Calculated properties

crystal	space group	method	remark	average electron effective mass [mₑ]
Li2TiTeO6	#146	r²SCAN	doubtful	1.23
SrGeCl6	#225	r²SCAN	-	0.51
BaSr2Bi2	#164	mTASK	-	0.71
HfZr2S5Se	P3m1	r2SCAN+D3(BJ)	-	0.66
Ga2S2BrI	#25	r2SCAN+D3(BJ)	doubtful	0.45
GaBrI2	P-1	r2SCAN+D4	-	1.25
Ba2NiPdO6	#164	PBEsol+U	-	2.60
NaBaAgSnTe3S	#1	GGA-PBEsol	doubtful	0.68
BaSrAuSb	#216	WC	-	0.15
BaHfAs2O8	#12	AM05	doubtful	0.94
Mg5ZnSe6	#8	r2SCAN+D3(BJ)	-	0.21
Rb2ScInI2Br4	P-1	GGA-PBEsol	doubtful	0.96
Sr6SeTe5	#12	HSE06	doubtful	0.35
NbIO4F2	#1	LDA	doubtful	0.99
GaNbO4 (gallium niobate)	#82	LDA	-	0.81
Na2CdI4	#65	PBEsol+D3(BJ)	-	0.46